Simulation summary

At the r2SCAN meta-GGA level, BeThSiO5 [P21/c] shows a shear modulus of 80 GPa and a Young's modulus of 206 GPa.

At the r2SCAN meta-GGA level, Sr6YPd17 [R3m] shows a shear modulus of 33 GPa and a Young's modulus of 89 GPa.

According to r2SCAN meta-GGA, Ta$_{7}$Sc$_{2}$KC$_{9}$ [P4/mmm] has a shear modulus of 85 GPa and a Young's modulus of 212 GPa.

At the r2SCAN+rVV10 level, W$_{2}$In$_{2}$N$_{3}$ [P-6m2] shows a shear modulus of 96 GPa and a Young's modulus of 244 GPa.

According to r2SCAN meta-GGA, Al$_{2}$Ca$_{4}$Sb$_{2}$Se$_{3}$ [P-3m1] has a shear modulus of 34 GPa and a Young's modulus of 83 GPa.

According to r2SCAN meta-GGA, Au$_{4}$K$_{3}$Te$_{4}$ [P6$_{3}$/mmc] has a shear modulus of 12 GPa and a Young's modulus of 32 GPa.

At the r2SCAN meta-GGA level, AlRu$_{2}$Ge [Fm-3m] shows a shear modulus of 112 GPa and a Young's modulus of 289 GPa.

According to r2SCAN meta-GGA, BeSiP$_{2}$ [Pna2$_{1}$] has a shear modulus of 75 GPa and a Young's modulus of 180 GPa.

According to r2SCAN meta-GGA, In$_{7}$Ag$_{24}$Si [Pm-3m] has a shear modulus of 19 GPa and a Young's modulus of 53 GPa.

At the r2SCAN meta-GGA level, KLaVO4 [P4/nmm] shows a shear modulus of 45 GPa and a Young's modulus of 117 GPa.

At the r2SCAN meta-GGA level, Zr$_{6}$Hf$_{3}$N [Cmc2$_{1}$] shows a shear modulus of 60 GPa and a Young's modulus of 151 GPa.

At the r2SCAN meta-GGA level, Lu$_{2}$OCl$_{4}$ [P4$_{2}$/n] shows a shear modulus of 17 GPa and a Young's modulus of 45 GPa.

At the r2SCAN meta-GGA level, V$_{4}$RbO$_{10}$ [Cmcm] shows a shear modulus of 34 GPa and a Young's modulus of 87 GPa.

According to r2SCAN meta-GGA, MgRu4Al7 [C2] has a shear modulus of 85 GPa and a Young's modulus of 219 GPa.

According to r2SCAN meta-GGA, Al$_{3}$CuNa$_{2}$Si$_{3}$ [Imm2] has a shear modulus of 30 GPa and a Young's modulus of 75 GPa.

According to r2SCAN meta-GGA, Na$_{4}$Sb$_{2}$O$_{5}$ [P-1] has a shear modulus of 24 GPa and a Young's modulus of 61 GPa.